First-principles data

Formula; Symmetry; System; Theory; Remark; Result
cubic uranous oxide; -; N replacing O (NO), 1 in every 16 substituted; hybrid DFT (HSE06); -; "net magnetic moment of the simulation cell (spin only) 15 Bohr magnetons; largest atomic spin magnetic moment 1.643 Bohr magnetons"
RbNaIrF6; P312; neutral Li interstitial, 27-atom cell; DFT (LDA); -; "net magnetic moment of the simulation cell (spin only) 2 Bohr magnetons; largest atomic spin magnetic moment 0.462 Bohr magnetons"
rhombohedral BaTiO3; R3m; Na substituting for Ba, 1 in 9; DFT-PBEsol; doubtful; net magnetic moment of the simulation cell (spin only) 0.972 Bohr magnetons
LaNiO6At; P312; neutral At interstitial (At_{i}), 27-site supercell; DFT-PBEsol; -; "net magnetic moment of the simulation cell (spin only) 1 Bohr magnetons; largest atomic spin magnetic moment 0.254 Bohr magnetons"
β-mercury(II) sulfide; F-43m; Ta replacing Hg (TaHg), 1 in every 16 substituted; DFT-PBEsol; doubtful; "net magnetic moment of the simulation cell (spin only) 0.406 Bohr magnetons; largest atomic spin magnetic moment 0.202 Bohr magnetons"
CdZn2S3; R3m; Sb replacing Zn (SbZn) (site 1 of 2), 1 in every 8 substituted; DFT (r2SCAN); -; "net magnetic moment of the simulation cell (spin only) 0.999 Bohr magnetons; largest atomic spin magnetic moment 0.335 Bohr magnetons"
iodine(I) chloride (ICl); Cm; neutral Cl vacancy (VCl) (1-fold site), 32-site supercell; r2SCAN+D3(BJ); -; "net magnetic moment of the simulation cell (spin only) 1 Bohr magnetons; largest atomic spin magnetic moment 0.290 Bohr magnetons"
In4Se3S; P-6m2; As substituting for Se (site 2 of 3), 1 in 18; r2SCAN+rVV10; doubtful; "net magnetic moment of the simulation cell (spin only) 0.115 Bohr magnetons; largest atomic spin magnetic moment 0.036 Bohr magnetons"
K2NiF4-type Ba2ZrO4; -; Lu replacing Ba (LuBa), 1 in every 10 substituted; BLYP; doubtful; "net magnetic moment of the simulation cell (spin only) 0.006 Bohr magnetons; largest atomic spin magnetic moment 0.001 Bohr magnetons"
In7GaSe6S2; P3m1; Cd replacing In (CdIn) (site 2 of 7), 1 in every 21 substituted; r2SCAN+D3(BJ); doubtful: the moment doesn't fit the electron count, so bands are partly filled on this k-mesh; "net magnetic moment of the simulation cell (spin only) 0.565 Bohr magnetons; largest atomic spin magnetic moment 0.058 Bohr magnetons"
elpasolite Rb2NaInF6; -; neutral F interstitial (F_{i}), 30-site supercell; DFT-PBEsol; -; "net magnetic moment of the simulation cell (spin only) 1 Bohr magnetons; largest atomic spin magnetic moment 0.452 Bohr magnetons"
CaV2O5; Pmmn; S replacing O (S_{O}) (next to 1 V), 1 in every 20 substituted; PBEsol+U; not the ground state; "net magnetic moment of the simulation cell (spin only) 8 Bohr magnetons; largest atomic spin magnetic moment 1.084 Bohr magnetons"
SrSnS3; R-3; vanadium replacing Sn, 1 in every 6 substituted; DFT (r2SCAN); -; "net magnetic moment of the simulation cell (spin only) 1 Bohr magnetons; largest atomic spin magnetic moment 1.059 Bohr magnetons"
MgCo2V2O8; C2/m; Ge replacing vanadium (Ge_{V}), 1 in every 4 substituted; r2SCAN+rVV10; -; "net magnetic moment of the simulation cell (spin only) 13 Bohr magnetons; largest atomic spin magnetic moment 2.825 Bohr magnetons"
FrBe2BO3F2; R32; neutral Fr vacancy (VFr), 36-site supercell; DFT-PBEsol; -; "net magnetic moment of the simulation cell (spin only) 1 Bohr magnetons; largest atomic spin magnetic moment 0.057 Bohr magnetons"
thallium aluminum molybdate (TlAlMo2O8); P-3m1; neutral Tl interstitial (Tl_{i}), 36-site supercell; DFT (r2SCAN); -; "net magnetic moment of the simulation cell (spin only) 1 Bohr magnetons; largest atomic spin magnetic moment 0.112 Bohr magnetons"